Computed values

compound	method	remark	Schottky barrier Φ_n [eV]
MnPt (110)/BiF3 (101) interface	r2SCAN+rVV10 with HSE06 band edges	this method failed a lab check: a barrier's change between two metals on one substrate	1.38
HoTe (100)/Ge4As2Te7 (0001) interface	r2SCAN+rVV10 with HSE06 band edges	this method failed a lab check: a barrier's change between two metals on one substrate; 4f levels left out	-0.18
Zr3AlN (010)/Sr2Nb2O7 (010) interface	r2SCAN+rVV10 with HSE06 band edges	this method failed a lab check: a barrier's change between two metals on one substrate	0.01
interface between Y2In and β-Ga2O3 (100)	r2SCAN with HSE06 band edges	this method failed its lab check	0.09